{"compound": "Nb7SeS2", "space_group": "C2/m", "method": "DFT-r2SCAN", "density [g/cm³]": 7.19, "energy above competing phases [meV/atom]": 107, "cohesive energy [eV/atom]": 5.92, "states at Fermi level [per eV per atom]": 0.64}
{"compound": "WCoB", "space_group": "Pnma", "lab value": "density = 13.69 g/cm³", "method": "DFT-r2SCAN", "density [g/cm³]": 13.92, "cohesive energy [eV/atom]": 6.67, "states at Fermi level [per eV per atom]": 0.197}
{"compound": "CoNi2", "space_group": "R-3m", "method": "DFT-r2SCAN", "density [g/cm³]": 9.23, "energy above competing phases [meV/atom]": 27, "cohesive energy [eV/atom]": 4.64, "states at Fermi level [per eV per atom]": 0.92}
{"compound": "SrRuO3", "space_group": "C2/c", "lab value": "SrRuO3 (orthorhombic, Pnma): density = 6.484 g/cm³", "method": "DFT-r2SCAN", "density [g/cm³]": 6.29, "cohesive energy [eV/atom]": 5.36}